Computed values

HSE06 run on N_O in a-Al2O3 between ruthenium electrodes with (0001) surfaces, 1.4 Å from the electrode's outer plane at interface 1, at a site bonded to 2 Al + 1 Ru, 10.5×10¹³ per cm² (remark: one site in one model; the defect moves or rebonds away from this site; run without spin; only its sign was checked against measurements) finished: electron Schottky barrier shift (positive if the effective work function rises) = -0.19 eV
ωB97M-V/SMD//B3LYP-D4 run on Ge-O bond breaking by H3PO4(aq) in GeO2 modeled as a Ge(OH)3-OGeH3 cluster, 3 further explicit waters, etchant at 1 mol/L, associative path (remark: this method missed its lab check) finished: Gibbs free energy of the product complex relative to the separated reactants at 25 °C = 18.6 kJ/mol
HSE06-D3(BJ)//r²SCAN+rVV10 run on amorphous Al2O3 with 7.2 OH per 100 Å² of surface, reaction O-[C6H15Si]* + MoO2Cl2 → O-MoOCl2(O[C6H15Si])* at a full inhibitor layer of butyl(dimethylamino)dimethylsilane (bound by SiMe2(nBu)(NMe2) + H* → SiC6H15* + C2H7N; 2.7 per nm²), 1.11 nm² cell (remark: not checked against measurements; a higher saddle may lie on the way; an unconfirmed saddle; one patch of a glass that a learned potential made; the slab has a lower form) finished: ΔE_TS (vs. separated reactants) = 0.65 eV, activation barrier relative to the adsorbed state = 1.21 eV
ωB97X-D3(BJ) run on product complex of the vapor-phase ligand redistribution Al(CH3)2Cl + SiH2Cl2 → AlH(CH3)Cl + SiHCl2CH3, singlet finished: ΔS with respect to the free reactants at 298 K and 1 bar = -165.4 J/(mol K), internuclear distance R(Al–Cl) of the additional bond between the two reactant fragments = 2.51 Å, MBO(Al–Cl) for the additional bond between reactants 1 and 2 = 0.36, overall charge on the first reactant's atoms by Hirshfeld (stockholder) partitioning = -0.06 e
optB88-vdW//rev-vdW-DF2 run on the reaction CH3CH2OH* → CH2CH2OH* + H* on Rh(111) (remark: not checked against measurements) finished: reaction energy relative to isolated adsorbed species, without coadsorbate interactions = 0.05 eV
optB88-vdW//rev-vdW-DF2 run on the reaction AlH(CH3)Cl* → AlHCl* + CH3* on Al-terminated θ-CuAl2(001) (remark: the same calculation in rev-vdW-DF2 missed its lab check) finished: activation energy from the adsorbed reactant = 0.61 eV, transition-state level on the energy profile, with the gas-phase reactant as zero = -1.16 eV
optB88-vdW//rev-vdW-DF2 run on conversion of adsorbed CHCHCHCH(CH)O and adsorbed oxygen into adsorbed CHCHCHCH(C)O and adsorbed OH on Mo(111) (remark: not checked against measurements) finished: reaction energy relative to isolated adsorbed species, without coadsorbate interactions = -0.07 eV
r²SCAN-D4/SMD//B3LYP-D4 with no outer waters run on the aqueous conversion of [Fe(CH5N)(H2O)5]³⁺ (octahedral, sextet, ligand bound by 1 amine N) to [Fe(CH5N)(H2O)6]³⁺ (pentagonal bipyramidal, sextet, ligand bound by 1 amine N), balanced by liquid water; ligand, in any protonation state: methylamine (remark: not checked against measurements) finished: ΔG⦵ at 25 °C = 31.4 kJ/mol
r²SCAN+rVV10 run on glassy Ta2O5, reaction Ta-O + NH3 → Ta-NH2 + H-O of one molecule with one Ta-O bond, at one 2.07 Å bond picked as typical, with the attacked Ta bonded to 6 O, and the leaving O to 3 Ta at angles of 106° and 106° to the bond (remark: a learned potential made the glass; other bonds change too) finished: ΔE_ZPE (free gas + empty glass → pre-reactive complex) = 0.17 eV
LDA on r²SCAN geometries run on GaP in F-43m, slip by 1/2[1-10] on (111), in the shuffle set, under 3% tensile strain along the plane's normal, counting the work against that constant stress (remark: not checked against measurements) finished: unstable SFE with out-of-plane relaxation only = 1419 mJ/m²
r²SCAN-D4/SMD//B3LYP-D4 run on the aqueous cleavage of the Si-O bond of SiF3-OAs(OH)2 (a cluster model of arsenic-doped oxide) by acid hydrolysis with H3O⁺, 3 further explicit waters, etchant at 1 mol/L, associative path (remark: this method missed its lab check; probably too high, as the hydronium must stay beside the bond) finished: free energy of the Si–O bond-breaking transition state TS4 relative to the isolated reactants at 25 °C = 47.7 kJ/mol, Gibbs free energy of the product complex relative to the separated reactants at 25 °C = 27.4 kJ/mol
r2SCAN run on amorphous indium gallium zinc oxide with an atomic ratio of In:Ga:Zn = 5:1:3, Zn atom (neighbours O at 1.82, 1.84 and 1.99 Å; nearest metal Ga at 2.78 Å; 2.66 Å from the defect) at an O vacancy (charge +2; the missing O was bonded to 1 Ga and 2 Zn; nearest metals Zn at 2.4 Å, Ga at 2.5 Å, Zn at 2.7 Å, Zn at 3.0 Å and Zn at 3.4 Å) (remark: such values missed their lab check; a learned potential made the glass; includes a lasting rearrangement of the glass) finished: ⁶⁷Zn C_Q = 49.3 MHz, asymmetry η_Q of the quadrupole coupling tensor = 0.82
scalar-relativistic MP2 run on an isolated pair of neutral He and Al atoms, lowest electronic state found, head-on collision, by centre-of-mass energy (remark: not checked against measurements) finished: closest-approach distance at 1000 eV = 0.1589 Å, closest-approach distance at 3000 eV = 0.0784 Å
PBE0-D3(BJ) run on gaseous ZrF4(py), py: pyridine finished: r_min(Zr–F), centre to ligand = 1.907 Å, longest Zr-F bond length, centre to ligand = 1.919 Å, coordination bond length Zr-N, central atom to ligand = 2.445 Å, q(Zr) of the central atom, IAO = 1.92 e, QTAIM charge on the central Zr = 2.79 e
LAK + Boltzmann transport with a constant mean free path run on LaPt2B2C (lanthanum platinum borocarbide) in I4/mmm, r2SCAN structure (remark: the same calculation in r2SCAN missed its lab check) finished: ordinary R_H (B ∥ a, B → 0, 295 K) = -1.86 ×10⁻¹⁰ m³/C, low-field ordinary R_H (295 K, H ∥ c) = -3.08 ×10⁻¹⁰ m³/C, ordinary Hall coefficient R_0 in the weak-field limit at 295 K, averaged over directions (negative for electron-like carriers) = -2.27 ×10⁻¹⁰ m³/C
transition-state theory on RPBE//r²SCAN+rVV10 run on chlorinated monoclinic HfO2(-111) holding 2.3 terminal Cl atoms and 6.9 bridging Cl atoms per nm², etch step *HfCl2 + *O + HF(g) + HF(g) → *HfCl2-F + *O-H + HF(g) (HF splitting its H-F bond over HfCl2 and O, with a second HF as the proton's relay), at a site where one Hf atom starts bonded to O at 1.98, O at 2.03, O at 2.06, O at 2.17, O at 2.31, Cl at 2.42, Cl at 2.73 Å, 1.31 nm² cell (remark: not checked against measurements; a higher saddle may lie on the way; includes the strain of a crowded layer) finished: log10 of the kinetic constant in s⁻¹ for the adsorbed molecule passing over the barrier at 25 °C = -24.1
r2SCAN run on amorphous indium gallium zinc oxide with an atomic ratio of In:Ga:Zn = 1:2:1, O atom (bonded to 2 Ga and 1 Zn; 2.87 Å from the defect) at an O vacancy holding one H (charge +1; as H on metal; the missing O was bonded to 3 Ga; nearest metals Ga at 1.9 Å, Ga at 2.3 Å, Ga at 2.3 Å, Zn at 2.5 Å and Ga at 3.4 Å) (remark: not checked against measurements; a learned potential made the glass; without the cell's charged background, about 0.2 eV higher per unit of positive charge; with the core hole its sign may differ) finished: O 1s binding energy shift in the initial-state approximation, relative to the O mean in the pristine film = -0.09 eV, change in the atom's initial-state O 1s binding energy on introducing the defect = 0.13 eV
transition-state theory on rev-vdW-DF2//r²SCAN+rVV10 run on silicon (100)-(2×1) surface in which every dimer carries one OH group and one hydrogen atom (OH always on the same side of the row), MoO2Cl2 adsorbed on a full inhibitor layer of (dimethylamino)trimethylsilane (bound by SiMe3(NMe2) + H* → SiC3H9* + C2H7N; 3.4 per nm²), less one molecule per cell,, 1.18 nm² cell, gas at 10 Pa (remark: not checked against measurements; with estimated vibrations) finished: log10 of the fractional coverage of physisorbed or chemisorbed intact molecules in equilibrium with the gas at 400 °C, not counting reactions = -9.1
ωB97M-V//ωB97X-D3(BJ) run on gas-phase reaction Al(CH3)3 + cyclo[OSiH2OSiH2] → Al(OSiH2OSiH2CH3)(CH3)2, second reactant: a molecular model of a siloxane ring of two Si; surface modeled: silica (remark: not checked against measurements; the new group bends back onto the metal, which a surface may not allow) finished: ΔH_r(T = 298 K) = -196.7 kJ/mol, ΔG of reaction at 100 °C and 1 bar = -140.4 kJ/mol, ΔG of reaction at 200 °C and 1 bar = -124.8 kJ/mol, ΔG of reaction at 300 °C and 1 bar = -109.3 kJ/mol, ΔG of reaction at 400 °C and 1 bar = -93.8 kJ/mol
r2SCAN run on a-InGaZnO4 cooled at a rate of 270 × 10¹² K/s, O atom (bonded to 2 In and 2 Zn at 2.01 to 2.22 Å), defect-free, quenched sample 8 (remark: such values missed their lab check; a learned potential made the glass) finished: ¹⁷O quadrupole coupling C_Q (eQV_zz/h) = 1.37 MHz, asymmetry η_Q of the quadrupole coupling tensor = 0.70
RPBE//rev-vdW-DF2 run on CH2NH adsorbed on Si-terminated HfSi(210) (axes b < c < a) (remark: the same calculation in rev-vdW-DF2 missed its lab check on binding energies) finished: Gibbs free energy change on adsorption (harmonic) at 200 °C and 10 Pa = 0.31 eV, Gibbs free energy change on adsorption (harmonic) at 300 °C and 10 Pa = 0.58 eV, Gibbs free energy change on adsorption (harmonic) at 400 °C and 10 Pa = 0.85 eV
rev-vdW-DF2 run on atomic H adsorbed on Ir(111) precovered with 1.2 (MeCp) per nm², 1.61 nm² cell finished: sum of net atomic Bader charges over the adsorbate = -0.10 e, work function change upon adsorption, ΔΦ = 0.01 eV, highest unscaled harmonic adsorbate frequency ω_max = 2131 cm^-1
r²SCAN+rVV10 run on adsorbed PH3 on clean AlN(10-10), coverage 1.08 per nm², intact finished: adsorption-induced deformation energy of the surface = 0.15 eV, adsorbate distortion energy = 0.10 eV, interaction energy between the distorted adsorbate and distorted surface = -1.38 eV, non-local dispersion part of the adsorption energy = -0.18 eV, ΔZPE of adsorption = 0.10 eV, highest harmonic ν̃ of the adsorbate = 2493 cm^-1
RPBE//rev-vdW-DF2 run on cleavage of hydrogen from surface-bound CH3CH(CH3)NCHC, with CH3C(CH3)NCHC and H both staying adsorbed, on NiSi2(111) terminated by silicon finished: activation energy from the adsorbed reactant = 1.49 eV